Simulation summary

With r²SCAN, we obtain for SnBiAg₂O₆ [C2, No. 5] a shear modulus of 25 GPa and a Young's modulus of 65 GPa. With HSE, we obtain for SrBa₆I₁₄ [R3̄, No. 148] a computed band gap of 4.42 eV.